{"formula": "Hg(C2H3N3)(H2O)5²⁺ (aq)", "case": "octahedral, singlet, ligand bound by 1 ring N, protonated at ring N; ligand, in any protonation state: 1,2,4-triazole", "xc": "B3LYP-D4/C-PCM with no outer waters", "bond length from Hg to the ligand's ring N [Å]": 2.183, "shortest bond length from Hg to water [Å]": 2.290, "longest bond length from Hg to water [Å]": 2.622}